Simulation summary

Task: estimate the DFT (PBEsol) result for cubic SrHfO3 in Pm-3m.
Answer: energy difference ΔE with respect to the Pnma phase 38.47 meV/atom

Q: What does SCAN give for calcium fluoride in P4$_{2}$/mnm, No. 136 (remark: doubtful: it includes the strain energy of another functional's geometry)?
A: The energy difference ΔE with respect to the Pnma phase is 59.41 meV/atom.